Computed values

Crystal; Symmetry; Method; Remark; Energy of mixing from CdZn3S3Se and CdHg3S3Se in the Cm structure [meV/atom]
Cd2ZnHg5S6Se2; P1; HSE06 hybrid DFT; doubtful: it includes the strain energy of another functional's geometry; 4.660